Q: What does RPBE against the same mixture relaxed again give for Ba5Pa4O15 (P-3c1) (compare: mixture)?
A: The RPBE reaction energy for formation from the competing phases is 45 meV/atom.

Task: estimate the r²SCAN result for Au2Ba2Ge (Immm, no. 71).
Answer: bulk modulus K 47 GPa

Task: estimate the r2SCAN+rVV10 result for Rh3InTe2S3 (Pca2_1, no. 29).
Answer: cell volume per atom 18.6 Å³ per atom

Task: estimate the r²SCAN result for the (103) surface of TiV2Tc2 (I4/mmm).
Answer: specific surface energy 3.21 J m-2